Task: estimate the r2SCAN result for TaNb [Cmmm].
Answer: volume 18.0 Å³/atom

Q: What does r²SCAN+rVV10 give for Cs2NpI5Br [I4mm, #107]?
A: The in-plane electron effective mass m*ab is 10 m₀ and the electron effective mass along the c axis is 5.5 m₀.